{"compound": "Ruddlesden-Popper Sr2ZrO4", "space_group": "I4/mmm", "system": "(101) surface", "method": "r2SCAN+rVV10", "γ_surf [J/m2]": 1.2}
{"compound": "Ag2Te2Se", "space_group": "R-3m", "system": "(20-1) surface", "method": "r2SCAN+rVV10", "E_vac − E_F [eV]": 5.3}
{"compound": "(100) Ga3NiGdGe surface", "space_group": "I4/mmm", "method": "DFT-r2SCAN", "γ_surf [J/m2]": 0.9}
{"compound": "(110) Zn2BaO3 surface", "space_group": "Cmc2_1", "method": "the study of adsorption in HSE06+D4 (starting from r2SCAN's structures)", "E_ads(H) from HSE06+D4 [eV]": 0.277}